crystal  space group  theory  result  experimental value
CsBaBi  Pnma, no. 62  r2SCAN+rVV10  calculated density 5.38 g cm⁻³; decomposition energy ΔE_d (compound minus competing phases) -40 meV/atom; cohesive energy of the solid 2.78 eV/atom  -
Ag2Ga  P-6m2, no. 187  DFT (r2SCAN)  calculated density 9.25 g cm⁻³; cohesive energy of the solid 2.82 eV/atom; total density of states (TDOS) at E_F 0.273 per eV per atom  -
Li2BiAuSe3  Cc, no. 9  r2SCAN+rVV10  calculated density 6.71 g cm⁻³; cohesive energy of the solid 3.25 eV/atom  -
magnesium boronitride  P-6m2, no. 187  r2SCAN+rVV10  calculated density 2.43 g cm⁻³; decomposition energy ΔE_d (compound minus competing phases) 26 meV/atom; cohesive energy of the solid 4.80 eV/atom  Mg3BN3 (tetragonal, high-pressure phase): density = 2.8 g/cm³ (calculated from lattice parameters)
CaVO3Cl  Pnma, no. 62  DFT (r2SCAN)  calculated density 2.76 g cm⁻³; decomposition energy ΔE_d (compound minus competing phases) 4 meV/atom; cohesive energy of the solid 5.56 eV/atom  -
Tl3OBr  Pm-3m, no. 221  r2SCAN+rVV10  calculated density 8.45 g cm⁻³; decomposition energy ΔE_d (compound minus competing phases) 278 meV/atom; cohesive energy of the solid 2.79 eV/atom; total density of states (TDOS) at E_F 0.32 per eV per atom  -
CsYZr2O6  Cm  DFT (r2SCAN)  calculated density 4.07 g cm⁻³; cohesive energy of the solid 6.70 eV/atom  -
LiCu2S2  P-4m2, no. 115  DFT (r2SCAN)  calculated density 3.89 g cm⁻³; decomposition energy ΔE_d (compound minus competing phases) 41 meV/atom; total density of states (TDOS) at E_F 0.57 per eV per atom  -
Ba6HgSn2  P-62m  DFT-PBE  calculated density 5.24 g cm⁻³; decomposition energy ΔE_d (compound minus competing phases) 70 meV/atom; cohesive energy of the solid 2.46 eV/atom; total density of states (TDOS) at E_F 1.25 per eV per atom  -
NaRaP  P63/mmc  r2SCAN+rVV10  calculated density 5.14 g cm⁻³; decomposition energy ΔE_d (compound minus competing phases) 34 meV/atom; cohesive energy of the solid 2.96 eV/atom  -
Th7In9  Amm2, no. 38  DFT (r2SCAN)  calculated density 9.75 g cm⁻³; decomposition energy ΔE_d (compound minus competing phases) 40 meV/atom; cohesive energy of the solid 4.36 eV/atom; total density of states (TDOS) at E_F 0.65 per eV per atom  -
Ba2BrF2  P4/nmm, no. 129  optB86b-vdW  calculated density 4.60 g cm⁻³; decomposition energy ΔE_d (compound minus competing phases) 44 meV/atom; total density of states (TDOS) at E_F 0.28 per eV per atom  -
CsBrClF  Cm, no. 8  DFT (r2SCAN)  calculated density 3.71 g cm⁻³; decomposition energy ΔE_d (compound minus competing phases) 22 meV/atom; cohesive energy of the solid 2.61 eV/atom  -
RbSeO2F  Cc, no. 9  DFT (r2SCAN)  calculated density 3.87 g cm⁻³; decomposition energy ΔE_d (compound minus competing phases) 5 meV/atom; cohesive energy of the solid 3.62 eV/atom  -
AgSnBSe4  Pc, no. 7  r2SCAN+rVV10  calculated density 5.41 g cm⁻³; cohesive energy of the solid 3.64 eV/atom  -
Zn2SeCl2  P-4m2, no. 115  r2SCAN+rVV10  calculated density 4.04 g cm⁻³; decomposition energy ΔE_d (compound minus competing phases) 18 meV/atom; cohesive energy of the solid 2.91 eV/atom  -
Mg5Hg3Sb  P63/mcm, no. 193  DFT (r2SCAN)  calculated density 7.09 g cm⁻³; decomposition energy ΔE_d (compound minus competing phases) 140 meV/atom; cohesive energy of the solid 1.55 eV/atom; total density of states (TDOS) at E_F 0.28 per eV per atom  -
SrTl2Ga2  I4/mmm, no. 139  DFT (r2SCAN)  calculated density 8.02 g cm⁻³; decomposition energy ΔE_d (compound minus competing phases) 82 meV/atom; cohesive energy of the solid 2.62 eV/atom; total density of states (TDOS) at E_F 0.20 per eV per atom  -
strontium monofluoride  P4/nmm, no. 129  vdW-DF3-opt2  calculated density 3.34 g cm⁻³; decomposition energy ΔE_d (compound minus competing phases) 57 meV/atom; total density of states (TDOS) at E_F 0.35 per eV per atom  -
Mg2MnAsN  P4/mmm, no. 123  DFT (r2SCAN)  calculated density 4.35 g cm⁻³; cohesive energy of the solid 3.60 eV/atom  -
Li2HgSiO4  Pnma, no. 62  DFT (r2SCAN)  calculated density 5.65 g cm⁻³; decomposition energy ΔE_d (compound minus competing phases) 11 meV/atom; cohesive energy of the solid 4.60 eV/atom  -
BaYCuTe3  Cmcm, no. 63  r2SCAN+rVV10  calculated density 6.03 g cm⁻³; decomposition energy ΔE_d (compound minus competing phases) -34 meV/atom; cohesive energy of the solid 4.52 eV/atom  -
KSiBO4  Pna21, no. 33  DFT (r2SCAN)  calculated density 2.81 g cm⁻³; decomposition energy ΔE_d (compound minus competing phases) -1 meV/atom; cohesive energy of the solid 6.04 eV/atom  -
CdAl2SnSb4  I-42m  r2SCAN+rVV10  calculated density 5.07 g cm⁻³; decomposition energy ΔE_d (compound minus competing phases) 9 meV/atom; cohesive energy of the solid 3.07 eV/atom  -